DFT results

Calculations on ordered CaZnGe0.5Si0.5 (P-6m2, hexagonal) with r2SCAN yield a ΔHf of -0.58 eV per atom.
With r2SCAN, we obtain for Np3Se4 (I-43d, cubic) a ΔHf of -1.90 eV per atom.
With r2SCAN, we obtain for Mg11Pt4In9 (Cmmm, orthorhombic) a ΔHf of -0.42 eV per atom.
With r2SCAN, we obtain for Y2Ru2Zn (C2/c, monoclinic) a ΔHf of -0.33 eV per atom.
Calculations on C10H12Cl2CuN4O2 (P-1, triclinic) with r2SCAN+rVV10 yield a ΔHf of -0.21 eV per atom.
Calculations on K3Hg2 (Immm) with r2SCAN yield a ΔHf of -0.19 eV per atom.
Calculations on Ag2Au6Sn (C2/m, monoclinic) with r2SCAN yield a ΔHf of -0.03 eV per atom.
With r2SCAN, we obtain for Pd3RhTe2 (Ibam) a ΔHf of -0.24 eV per atom.
With r2SCAN, we obtain for CaY3Mg8 (P3m1, trigonal) a ΔHf of -0.11 eV per atom.
Calculations on Cs2NiU3O12 (R-3m, rhombohedral) with r2SCAN+U yield a ΔHf of -2.62 eV per atom.
With r2SCAN, we obtain for Li3Sc3GeS8 (R-3m, rhombohedral) a ΔHf of -1.64 eV per atom.
Calculations on half-Heusler ScPtBi with r2SCAN yield a ΔHf of -1.06 eV per atom.
Calculations on Sr3Au6Ge2Si (P-3m1, trigonal) with r2SCAN yield a ΔHf of -0.54 eV per atom.
Calculations on RhPdGa (I4mm, tetragonal) with r2SCAN yield a ΔHf of -0.48 eV per atom.
Calculations on Cs3IrF6 (C2/m, monoclinic) with r2SCAN yield a ΔHf of -2.50 eV per atom.
Calculations on Tl3BiBr6 (P21/c) with r2SCAN+rVV10 yield a ΔHf of -0.91 eV per atom.
Calculations on Mg6MnO8 (Fm-3m, cubic) with r2SCAN+U yield a ΔHf of -2.85 eV per atom.
With r2SCAN, we obtain for Nb3S4 (C2/m, monoclinic) a ΔHf of -1.25 eV per atom.
Calculations on ScRh2Si3 (I4/mmm, tetragonal) with r2SCAN yield a ΔHf of -0.84 eV per atom.
With r2SCAN, we obtain for HgCd2AuO4 (C2/m, monoclinic) a ΔHf of -0.74 eV per atom.
Calculations on PaO2Cl (Cmcm) with r2SCAN+rVV10 yield a ΔHf of -3.41 eV per atom.
With r2SCAN, we obtain for Sr2Ca3Ge4 (P2_1/c, monoclinic) a ΔHf of -0.72 eV per atom.
Calculations on Rb3HS (P-1, triclinic) with r2SCAN+rVV10 yield a ΔHf of -0.79 eV per atom.
With r2SCAN+rVV10, we obtain for CsPbScCl6 (P312, trigonal) a ΔHf of -2.12 eV per atom.